* gas-phase reaction Ag(hfac)(NMe3) → Ag(hfac) + NMe3, hfac: hexafluoroacetylacetonato: a collision-limit estimate on ωB97M(2)//PBE0-D3(BJ) (remark: not checked against measurements) upper-bound log10 k(p→∞) at 200 °C, with k in s⁻¹ 4.9, upper-bound log10 k(p→∞) at 300 °C, with k in s⁻¹ 7.3, upper-bound log10 k(p→∞) at 400 °C, with k in s⁻¹ 8.9
* tetragonal Hf0.5Zr0.5O2:Ge (P42/nmc, Ge at 6.25% of cations), clamped to the polar phase's (001) plane at -1% biaxial strain, in its own lowest orientation, one quasi-random Hf15Zr15Ge2O64 cell: HSE06 on r2SCAN+rVV10 geometries (remark: the same calculation in r2SCAN+rVV10 missed its lab check) energy referenced to the polar Pca21 film 3.5 meV per formula unit
* monoclinic ZrO2 in P21/c, W on Zr's site, in its lowest form at each charge: DFT-HSE06 (remark: the supercell may bias an open shell's anisotropy; not checked against measurements) sensitivity of the defect formation energy to biaxial tensile strain in the (001) plane, charge state +1, electron chemical potential at the VBM 133 meV/%, dE^f/dε under [100] uniaxial tension, charge state +1, EF = EV 64 meV/%
* amorphous In-Ga oxide (In:Ga = 2:1), O atom (neighbours Ga at 1.86 Å (which has 4 O), In at 2.04 Å (5 O), In at 2.13 Å (6 O); 3.12 Å from the defect) at an O vacancy holding one H (charge -1; as H on metal; the missing O was bonded to 2 In and 1 Ga; nearest metals In at 1.8 Å, In at 2.2 Å, Ga at 2.9 Å, Ga at 3.2 Å and Ga at 3.2 Å): HSE06 ΔSCF on r2SCAN geometries (remark: not checked against measurements; a learned potential made the glass; it may ionize in a larger cell; metals trap two of the electrons, and in HSE06 such forms are almost never as stable as charge +1; without the cell's charged background, about 0.2 eV higher per unit of positive charge) O 1s chemical shift in binding energy, referenced to the average of all O sites in the defect-free film 0.04 eV
* CpH adsorbed on Ni/Si-terminated NiSi(010) (axes b < a < c): rev-vdW-DF2 (remark: this method missed its lab check on binding energies) free energy of adsorption with harmonic vibrational contributions at 200 °C and 10 Pa -0.87 eV, free energy of adsorption with harmonic vibrational contributions at 300 °C and 10 Pa -0.57 eV, free energy of adsorption with harmonic vibrational contributions at 400 °C and 10 Pa -0.28 eV
* copper film strained to the in-plane lattice constant of bare, tantalum-terminated θ-TaN(0001), 3 monolayers: r2SCAN+rVV10 (remark: the slab's magnetism may be an artefact) WF 4.60 eV, shortest adlayer–Ta(substrate) interatomic distance, first adlayer 2.69 Å, Bader partial charge per atom in the first layer -0.32 e, abs(ms) per atom in the topmost layer, Hirshfeld partitioning 0.00 μB, surface-layer d-band centre with respect to the Fermi level -2.06 eV
* Si3Ge:C (P-4m2, [C] = 2.5×10²⁰ cm⁻³, 2.08% of Ge sites), ordered alloy, periodic array of neutral dopants, at the undoped r2SCAN lattice, no spin-orbit coupling: DFT-r2SCAN (remark: not checked against measurements) number of free carriers per dopant atom in the host bands 0.00
* Cl-on-Ru substitutional defect at a CsCl-type RuAl Σ5 (310)[001] symmetric tilt CSL boundary, 1.18 solute atoms per nm²: DFT-r2SCAN minimum Cl-Al internuclear distance 2.32 Å, minimum Cl-Ru internuclear distance 2.33 Å, Bader charge of the Cl solute -0.82 e, change in grain boundary normal expansion with respect to the clean boundary 0.08 Å